First-principles data

Task: estimate the DD-r2SCAN result for Zr substituting for Al neighboring O substituting for N in AlN (energetically preferred configuration in each charge state) (remark: not checked against measurements).
Answer: defect relaxation volume in charge state +1 at E_F = E_VBM 8.2 Å³, relaxation volume ΔV_rel of the +1 charge state, Fermi energy at the conduction band edge 15.2 Å³, biaxial strain coefficient of the formation energy ((001) plane, tensile strain positive) in charge state +1, Fermi energy at the valence-band maximum -167 meV/%, minimum ∂E_form/∂ε over orientations, uniaxial tension along [100] with lateral relaxation, charge state +1, Fermi level at E_v -65 meV/% and upper limit over orientations of the formation energy vs. tensile strain slope, uniaxial stress along [100], charge +1, Fermi energy at the valence band edge -48 meV/%